DFT results

compound, space group, case, functional, result
AlGa2As3, "Cmc2_1, no. 36", "Cmc21 ordered phase, 44% dissimilar pairs", GFN1-xTB (tight binding), atomic volume 23.2 Å³ per atom
MgPbSn2Te4, Imma, Imma order with 62% unlike pairs, PET-OMAD-S (machine-learned potential), compression modulus 43 GPa